Calculated properties

formula	space group	method	result
SrAg<sub>2</sub>AlGe	C2, #5	hybrid DFT (HSE06)	density of states within about 0.4 eV of the Fermi level 0.322 states/eV per atom
Hf<sub>2</sub>TaN<sub>3</sub>	C2/m, #12	r2SCAN+rVV10	density of states within about 0.4 eV of the Fermi level 0.311 states/eV per atom
Ta<sub>2</sub>V	P4/nmm, #129	optB88-vdW	density of states within about 0.4 eV of the Fermi level 1.430 states/eV per atom
ordered Mg<sub>1.75</sub>Zn<sub>0.25</sub>Sn	P-43m, #215	SCAN	density of states within about 0.4 eV of the Fermi level 0.136 states/eV per atom
Ta<sub>2</sub>VCu	P4<sub>2</sub>/mmc, #131	DFT (PBEsol)	density of states within about 0.4 eV of the Fermi level 1.190 states/eV per atom; spin polarisation near the Fermi level 4.92 %; highest zone-centre vibration of the computed cell 258.5 cm⁻¹; largest spin moment on one atom 0.410 μB
W3Zn2CdAl6	Fmmm	HSE12s	density of states within about 0.4 eV of the Fermi level 0.064 states/eV per atom; highest zone-centre vibration of the computed cell 399.1 cm⁻¹
Y3ZrTi2N6	C2/m	hybrid DFT (HSE06)	density of states within about 0.4 eV of the Fermi level 0.248 states/eV per atom; highest zone-centre vibration of the computed cell 611.1 cm⁻¹; energy of mixing from YTiN2 and YZrN2 in the R-3m structure 16.93 meV/atom
TaV2C3	P4/nmm	DFT (PBEsol)	density of states within about 0.4 eV of the Fermi level 0.514 states/eV per atom; shear modulus (Hill average) 216.2 GPa; Young's modulus (Hill average) 530.3 GPa; elastic constant C11 604.8 GPa; elastic constant C12 228.5 GPa; elastic constant C13 142.5 GPa